SiSe2 (silicon diselenide) (#122)
functional: PBE
lowest ω_opt(Γ) (< 0 if imaginary): 62.31 1/cm

BaCaTa2O6 (#121)
functional: MACE-MPA-0 (machine-learned potential)
lowest ω_opt(Γ) (< 0 if imaginary): -79.37 1/cm